Simulation summary

r²SCAN+rVV10 gives a shorted capacitor of polar (Pca21) Hf0.5Zr0.5O2 (111) between Ru(0001) electrodes (6 cation planes thick, ordered alloy, hcp Ru strained to fit the film, abrupt single-domain model, polarization counted from cubic fluorite, with Ta in place of the metal of the electrode's first plane at its top interface, polarized away from the top interface, at the interface that the polarization points away from) (remark: not checked against measurements; an electrode reconstructed) a 2D density of Hf(film)···Ta(electrode) close contacts of 17.7 per nm², a minimum distance between Hf in the film and Ta in the electrode of 3.33 Å and a mean separation of film Hf and electrode Ta atoms in contact across the interface of 3.52 Å.